Relaxed structures from a DFT study of these cases:
- solid W(C9H14N2)(CO)5 (C9H14N2 has SMILES C=CCN1[C-]=[N+](CC=C)CC1); molecular crystal
- gaseous W(C9H14N2)(CO)5 (C9H14N2 has SMILES C=CCN1[C-]=[N+](CC=C)CC1)

They can include metastable forms, forms that only their symmetry keeps from distorting, and reference structures, such as a clean host or a free molecule. Many lattices were held, and may come from another functional.

The crystal (W(C9H14N2)(CO)5), relaxed in rev-vdW-DF2 with the lattice free:
{"group": "P2_1/c", "cell": {"a": 11.099, "b": 10.638, "c": 15.22, "beta": 119.65}, "sites": [["C", "4e", 0.0786, 0.6715, 0.4011], ["C", "4e", 0.1055, 0.667, 0.5991], ["C", "4e", 0.1842, 0.1091, 0.5706], ["C", "4e", 0.2009, 0.5573, 0.1922], ["C", "4e", 0.215, 0.561, 0.8699], ["C", "4e", 0.2154, 0.1101, 0.484], ["C", "4e", 0.2189, 0.5994, 0.0356], ["C", "4e", 0.2367, 0.0992, 0.825], ["C", "4e", 0.2542, 0.0007, 0.0553], ["C", "4e", 0.2893, 0.0223, 0.7833], ["C", "4e", 0.3524, 0.5295, 0.8783], ["C", "4e", 0.3692, 0.0555, 0.3207], ["C", "4e", 0.3784, 0.6844, 0.4939], ["C", "4e", 0.4017, 0.7071, 0.6894], ["H", "4e", 0.0732, 0.1275, 0.5452], ["H", "4e", 0.0904, 0.5473, 0.1714], ["H", "4e", 0.1247, 0.1088, 0.7934], ["H", "4e", 0.1311, 0.5118, 0.8045], ["H", "4e", 0.1407, 0.1643, 0.4177], ["H", "4e", 0.1947, 0.6626, 0.8583], ["H", "4e", 0.2295, 0.6569, 0.2091], ["H", "4e", 0.2475, 0.1755, 0.631], ["H", "4e", 0.282, 0.1095, 0.2629], ["H", "4e", 0.3028, 0.1541, 0.8925], ["H", "4e", 0.3205, 0.1465, 0.5079], ["H", "4e", 0.4018, 0.0128, 0.8154], ["H", "4e", 0.4419, 0.5817, 0.9357], ["H", "4e", 0.4713, 0.0732, 0.3289], ["N", "4e", 0.2077, 0.5251, 0.9597], ["N", "4e", 0.2175, 0.5222, 0.1062], ["O", "4e", 0.0129, 0.1608, 0.1816], ["O", "4e", 0.0322, 0.6459, 0.632], ["O", "4e", 0.2579, 0.1105, 0.0612], ["O", "4e", 0.4578, 0.6754, 0.4652], ["O", "4e", 0.4942, 0.7182, 0.7713], ["W", "4e", 0.2395, 0.6874, 0.5452]]}

A free molecule (14 C, 14 H, 2 N, 5 O and 1 W atoms), relaxed in rev-vdW-DF2:
36
pbc="F F F"
H 1.072 3.086 -3.898
H 2.161 4.166 -2.841
H 2.332 -4.104 1.832
H 3.152 -2.991 3.079
H 1.27 3.093 -0.81
H 1.55 -1.199 2.549
H -1.024 2.058 -1.274
H -0.445 1.511 -2.866
H 0.407 -3.331 0.595
H -0.591 -2.186 1.522
H 2.245 0.364 -2.125
H 0.969 -0.655 -2.853
H 1.785 -2.372 -1.363
H 2.575 -1.179 -0.296
O -0.834 3.364 1.335
O -3.749 1.21 -1.604
O -4.653 1.305 2.635
O -3.283 -2.529 0.674
O -0.811 -0.296 3.87
C -1.283 2.295 1.208
C -3.097 0.925 -0.682
C -3.703 0.978 2.041
C -2.829 -1.463 0.799
C -1.225 -0.054 2.807
C 1.413 3.374 -2.899
C 2.373 -3.131 2.328
C 0.921 2.793 -1.804
C 1.496 -2.168 2.039
C -0.238 -0.195 -0.18
N 0.332 0.496 -1.199
N 0.476 -1.341 -0.04
C -0.135 1.724 -1.824
C 0.384 -2.319 1.037
C 1.377 -0.27 -1.899
C 1.673 -1.381 -0.899
W -2.065 0.42 1.009

A free molecule (14 C, 14 H, 2 N, 5 O and 1 W atoms), relaxed in rev-vdW-DF2:
36
pbc="F F F"
H 2.757 4.082 -2.035
H 1.566 3.389 -3.287
H 1.926 -0.682 1.556
H 2.633 -1.71 2.937
H 1.658 2.783 -0.254
H 1.195 -3.589 2.315
H -0.734 2.176 -0.911
H -0.197 1.884 -2.583
H 0.223 -3.587 0.053
H -0.86 -2.595 1.03
H 2.304 0.266 -2.082
H 0.934 -0.412 -3.006
H 1.409 -2.486 -1.889
H 2.423 -1.675 -0.661
O -0.385 2.858 1.958
O -3.521 1.816 -1.357
O -4.582 1.136 2.701
O -3.517 -2.394 0.031
O -1.181 -1.191 3.742
C -0.993 1.925 1.615
C -2.925 1.252 -0.528
C -3.641 0.815 2.09
C -2.974 -1.427 0.39
C -1.414 -0.681 2.721
C 1.909 3.43 -2.25
C 1.95 -1.636 2.09
C 1.304 2.729 -1.29
C 1.163 -2.654 1.745
C -0.245 -0.319 -0.253
N 0.397 0.46 -1.158
N 0.332 -1.546 -0.317
C 0.114 1.841 -1.521
C 0.16 -2.639 0.619
C 1.356 -0.283 -1.991
C 1.484 -1.603 -1.236
W -2.026 0.268 1.017
